orthorhombic ordered PbS0.75Se0.25 (space group Pmmm, no. 47), neutral S-on-Se antisite (SSe), 32-atom host supercell, chemical potentials taken from the elemental phases by r2SCAN (remark: doubtful: it includes the strain energy of another functional's geometry) => ΔEf -0.1 eV